Calculated properties

| crystal | symmetry | method | C44 [GPa] | Poisson's ratio (Voigt–Reuss–Hill average) | aggregate compressional wave velocity VP [km s⁻¹] | polycrystalline transverse sound velocity [km s⁻¹] | Debye temperature ΘD from the average sound velocity [K] |
|---|---|---|---|---|---|---|---|
| tetragonal Bi3Hg4Rb | #123 | SevenNet-l3i5 (machine-learned potential) | 5.54 | 0.415 | 1.946 | 0.741 | 76.69 |